Computed values

Compound  Symmetry  System  Theory  Remark  Electron effective mass [m_e]
GeN8Si4Sn  Pm  ε_[100] = -0.5%, uniaxial  mBJ  -  0.50
Pb2BiTaO6  C2/m  -3% biaxial strain in the (100) plane, other dimensions held  rev-vdW-DF2  -  0.45
C6H18Cr2N12  R-3  ε_[1-100] = -0.8%, uniaxial  rVV10  doubtful  5.10
SbNSe  P21/c  +2% biaxial strain in the (001) plane  r²SCAN+D3(BJ)  doubtful  0.69
SrPb2SnTe4  P4/mmm  +1.5% shear strain between [110] and [001]  DFT-r2SCAN  -  0.16
C8H10N2  P21/c  -  DFT (LDA)  -  1.61
BaNa2GeSSe3  Cm  -1% biaxial strain in the (001) plane  GLLB-SC  -  0.53
Cd2MgSSe2  Cm  -  optB86b-vdW  -  0.13
ilmenite CdSnO3  R-3  +2.4% uniaxial strain along [1-100], other dimensions held  DFT-r2SCAN  -  0.19
C4H9P7  P21/m  -  HSE06+D3(BJ)  -  1.33
Na3AlF6  I4/mmm  at 15 GPa  DFT (LDA)  -  0.60
ordered Mg0.5Cd0.5Te  P-4m2  -  DFT-PBEsol  -  0.12